Simulation summary

| compound | symmetry | case | method | remark | density of states within about 0.4 eV of the Fermi level [states/eV per atom] |
|---|---|---|---|---|---|
| Ba<sub>2</sub>Au<sub>3</sub>Zn<sub>4</sub>Sn | C222 | - | rev-vdW-DF2 | - | 0.504 |
| PtPd<sub>5</sub>Ag<sub>4</sub> | P4/mmm | - | r²SCAN | doubtful: a missing or small moment may come from starting with too little spin, or none | 0.754 |
| HfIr<sub>6</sub>Ga<sub>5</sub> | Immm | neutral Ir antisite on the Ga site (next to 6 Ga and 8 Ir), supercell of 24 atoms | GGA-PBEsol | - | 0.353 |
| Zr3CuAl3Si2 | P31m | In substituting for Al, 1 in 9 | r²SCAN+SOC | - | 0.367 |